Computed values

formula & case & method & remark & net spin on all the O atoms [electrons] & net spin on all the Te atoms [electrons] & net spin on all the Zr atoms [electrons] \\
\hline
monoclinic ZrO₂ & Te dopant on an O site (TeO), charge state +1, total spin 1/2, O site with CN = 3 (avg. O–Zr 2.09 Å), point group ≈ C1 & PBEsol on HSE06 geometries & this charge is never the stable one & 0.43 & 0.40 & 0.16 \\